When TlTaF6 in R-3m is calculated with DFT (r2SCAN), the formation energy per atom is -3.2 eV per atom.
We ran DFT-PBE on Ta5MoB4 in P4/m and found that its formation energy per atom is -0.7 eV per atom.
When Cs2AgFeF6 in P4/mmm is calculated with r2SCAN+U, the formation energy per atom is -2.6 eV per atom.
We ran DFT (r2SCAN) on Tl2PtCl4 in P4/mmm and found that its formation energy per atom is -1.0 eV per atom.
When SrIr2B2 in Fddd is calculated with DFT (r2SCAN), the formation energy per atom is -0.7 eV per atom.
We ran r2SCAN+U on Rb9Ni8O17 in Imm2 and found that its formation energy per atom is -1.2 eV per atom.
When NaBe4As3 in Cmcm is calculated with DFT-PBE, the formation energy per atom is -0.2 eV per atom.
In experiments on BaSO4 (Pnma), the formation enthalpy is -1464.4 kJ/mol, or -2.5296 eV/atom (298 K). We ran DFT (r2SCAN) on high-temperature cubic barium sulfate and found that its formation energy per atom is -2.3 eV per atom.
We ran r2SCAN+U on NaCo4F10 in C2/c and found that its formation energy per atom is -2.4 eV per atom.
We ran HSE06+D3 on Cu2BeI4 in I-4 and found that its formation energy per atom is -0.4 eV per atom.
We ran DFT-PBE on zircon-type lutetium orthovanadate in I41/amd and found that its formation energy per atom is -3.0 eV per atom.
When AlTaO4 in I41md is calculated with hybrid DFT (HSE06), the formation energy per atom is -3.0 eV per atom.
We ran r2SCAN+U on Bi2CoFeO6 in P4mm and found that its formation energy per atom is -1.4 eV per atom.
We ran DFT-PBEsol on Cr3PtN in Pm-3m and found that its formation energy per atom is -0.4 eV per atom.
When IrTeCl in P-3 is calculated with r2SCAN+D4, the formation energy per atom is -0.4 eV per atom.
We ran DFT (r2SCAN) on Ba2Mn2As2O in P-4m2 and found that its formation energy per atom is -1.5 eV per atom.